Calculated properties

According to r²SCAN, Ca3LaPt4 (P4/mmm) has an Im ε<sub>inter</sub> at ħω = 0.5 eV of 23, an Im ε<sub>inter</sub> at ħω = 0.75 eV of 13, an Im ε<sub>inter</sub> at ħω = 1 eV of 22, an Im ε<sub>inter</sub> at ħω = 1.25 eV of 30, an Im ε<sub>inter</sub> at ħω = 1.5 eV of 29 and an Im ε<sub>inter</sub> at ħω = 2 eV of 18. At the r²SCAN level, orthorhombic AlZn<sub>2</sub>AuBa (Imm2) shows an Im ε<sub>inter</sub> at ħω = 0.5 eV of 51, an Im ε<sub>inter</sub> at ħω = 0.75 eV of 34, an Im ε<sub>inter</sub> at ħω = 1 eV of 38, an Im ε<sub>inter</sub> at ħω = 1.25 eV of 35, an Im ε<sub>inter</sub> at ħω = 1.5 eV of 30 and an Im ε<sub>inter</sub> at ħω = 2 eV of 19. At the r²SCAN level, cubic RuCoSc<sub>2</sub> (Fm-3m) shows an Im ε<sub>inter</sub> at ħω = 3 eV of 12 and an Im ε<sub>inter</sub> at ħω = 5 eV of 12. According to r²SCAN, tetragonal Pd<sub>9</sub>Ta<sub>2</sub>Te (P4/mmm) has an Im ε<sub>inter</sub> at ħω = 3 eV of 23 and an Im ε<sub>inter</sub> at ħω = 5 eV of 8.4. According to r²SCAN, hexagonal Ir<sub>3</sub>Ta (P6<sub>3</sub>/mmc) has an Im ε<sub>inter</sub> at ħω = 0.5 eV of 30, an Im ε<sub>inter</sub> at ħω = 0.75 eV of 26, an Im ε<sub>inter</sub> at ħω = 1 eV of 23, an Im ε<sub>inter</sub> at ħω = 1.25 eV of 18, an Im ε<sub>inter</sub> at ħω = 1.5 eV of 20 and an Im ε<sub>inter</sub> at ħω = 2 eV of 24. At the r²SCAN level, tetragonal RhCoHf<sub>2</sub> (P4/mmm) shows an Im ε<sub>inter</sub> at ħω = 3 eV of 15 and an Im ε<sub>inter</sub> at ħω = 5 eV of 13. At the r²SCAN level, tetragonal AlCu<sub>3</sub> (I4/mmm) shows an Im ε<sub>inter</sub> at ħω = 0.5 eV of 29, an Im ε<sub>inter</sub> at ħω = 0.75 eV of 9.6, an Im ε<sub>inter</sub> at ħω = 1 eV of 13, an Im ε<sub>inter</sub> at ħω = 1.25 eV of 7.3, an Im ε<sub>inter</sub> at ħω = 1.5 eV of 4.3 and an Im ε<sub>inter</sub> at ħω = 2 eV of 1.8. At the r²SCAN level, tetragonal Rh<sub>2</sub>MgLa<sub>2</sub> (P4/mbm) shows an Im ε<sub>inter</sub> at ħω = 3 eV of 13 and an Im ε<sub>inter</sub> at ħω = 5 eV of 7.2. At the r²SCAN level, monoclinic InAg<sub>2</sub>Sr<sub>2</sub> (C2/c) shows an Im ε<sub>inter</sub> at ħω = 3 eV of 3.8 and an Im ε<sub>inter</sub> at ħω = 5 eV of 3.4. According to r²SCAN, cubic ZnCo<sub>2</sub>Ge (Fm-3m) has an Im ε<sub>inter</sub> at ħω = 0.5 eV of 16, an Im ε<sub>inter</sub> at ħω = 0.75 eV of 20, an Im ε<sub>inter</sub> at ħω = 1 eV of 24, an Im ε<sub>inter</sub> at ħω = 1.25 eV of 22, an Im ε<sub>inter</sub> at ħω = 1.5 eV of 19 and an Im ε<sub>inter</sub> at ħω = 2 eV of 18. According to r²SCAN, Pd3BiSb2 (Cmcm) has an Im ε<sub>inter</sub> at ħω = 0.5 eV of 87, an Im ε<sub>inter</sub> at ħω = 0.75 eV of 63, an Im ε<sub>inter</sub> at ħω = 1 eV of 45, an Im ε<sub>inter</sub> at ħω = 1.25 eV of 35, an Im ε<sub>inter</sub> at ħω = 1.5 eV of 27 and an Im ε<sub>inter</sub> at ħω = 2 eV of 12. At the r²SCAN level, hexagonal Zr<sub>5</sub>Ge<sub>3</sub>O (P6<sub>3</sub>/mcm) shows an Im ε<sub>inter</sub> at ħω = 0.5 eV of 58, an Im ε<sub>inter</sub> at ħω = 0.75 eV of 38, an Im ε<sub>inter</sub> at ħω = 1 eV of 23, an Im ε<sub>inter</sub> at ħω = 1.25 eV of 20, an Im ε<sub>inter</sub> at ħω = 1.5 eV of 17 and an Im ε<sub>inter</sub> at ħω = 2 eV of 16. According to r²SCAN, hexagonal In<sub>3</sub>IrNi<sub>2</sub>Mg<sub>3</sub> (P-62m) has an Im ε<sub>inter</sub> at ħω = 3 eV of 18 and an Im ε<sub>inter</sub> at ħω = 5 eV of 6.2. According to r²SCAN, tetragonal In<sub>5</sub>CdLa<sub>2</sub> (I4/mmm) has an Im ε<sub>inter</sub> at ħω = 3 eV of 6.3 and an Im ε<sub>inter</sub> at ħω = 5 eV of 8.1. At the r²SCAN level, monoclinic Mg<sub>7</sub>La<sub>3</sub>Ge<sub>4</sub> (C2/m) shows an Im ε<sub>inter</sub> at ħω = 3 eV of 16 and an Im ε<sub>inter</sub> at ħω = 5 eV of 6.8. According to r2SCAN+rVV10, tetragonal Bi<sub>2</sub>InAu<sub>4</sub>Sb (I4/mmm) has an Im ε<sub>inter</sub> at ħω = 3 eV of 6.1 and an Im ε<sub>inter</sub> at ħω = 5 eV of 3.2.